Crystal	Symmetry	System	Functional	Remark	Result	expt.
HgTe	F-43m	(110) surface, 9.2 Å film	GGA-PBEsol	-	surface energy 0.2 J/m2	-
GdC2	I4/mmm	(110) surface, 13.0 Å film	r²SCAN+rVV10	not the ground state; doubtful: it includes the strain energy of another functional's geometry	surface energy 0.9 J/m2	-
BiGe2SbTe5	Cm, #8	F(i)^0 defect, 36-atom cell, from the pure elements	r2SCAN meta-GGA	doubtful: it includes the strain energy of another functional's geometry	formation energy -1.4 eV	-
wurtzite GaP	P63mc, #186	-	MACE-MPA-0 (machine-learned potential)	-	formation energy -0.4 eV/atom	GaP (zincblende, F-43m): formation enthalpy = -100.2 kJ/mol (298 K)